Calculated properties

Sn2PdBa (No. 166) by r2SCAN -> electric field gradient Vzz at Ba 0.77 ×10²¹ V/m², asymmetry parameter η of the Ba EFG tensor 0.00, size of the Ba NMR quadrupolar coupling CQ 4.38 MHz, frequency of the uppermost Ba NQR line 2.19 MHz, electric field gradient Vzz at Pd 2.77 ×10²¹ V/m², asymmetry parameter η of the Pd EFG tensor 0.00
CrS2 (Fd-3m) by r2SCAN -> V/N 18.2 Å³ per atom
OsHfGe (No. 189) by r2SCAN -> average Bader volume of Hf 13.0 Å³, average Bader volume of Os 20.1 Å³, average Bader volume of Ge 15.7 Å³
IrNiTi2 (No. 69) by r2SCAN -> interband ε2 at 3 eV 25, interband ε2 at 5 eV 13
Sn3Sc7N2 (No. 65) by r2SCAN -> density of electronic states at εF 0.59 per eV per atom
Ga2Ir2Mg (No. 127) by r2SCAN -> computed band-gap energy (incl. SOC) 0.00 eV
AlFeMnMo (No. 216) by r2SCAN -> magnetization M 0.00 Bohr magnetons per atom
Sc4CuC2S (P-6m2) by r2SCAN -> density of electronic states at εF 0.41 per eV per atom
CaCm2S4 (No. 122) by r2SCAN shifted to the HSE06 gap -> index of refraction at 589 nm for light polarized perpendicular to the c-axis 2.79, refractive index along the c axis at 589 nm 2.81
Y3SbAs2 (P-3m1) by HSE06 -> computed band-gap energy (incl. SOC) 0.00 eV
Ca2TiPd3Sb4 (P-4m2) by r2SCAN -> plasma energy 3.32 eV, rms electron group velocity at EF 5.66 ×10⁵ m/s, ρλ 29.3 ×10⁻¹⁶ Ω m², smallest intraband plasma frequency 0.26 eV, plasma frequency along the direction where it is highest 4.07 eV, resistivity × MFP along the best axis 19.6 ×10⁻¹⁶ Ω m²
Cu2CrS4 (I-42m) by r2SCAN+rVV10 shifted to the HSE06 gap -> long-wavelength limit of the optical refractive index n∞ 3.08, electronic dielectric constant 9.49, refractive index n (λ = 589 nm) 3.62, birefringence in the long-wavelength limit 0.341, Δn(589 nm) 0.438, E_onset (direct absorption, α = 1/μm) 1.54 eV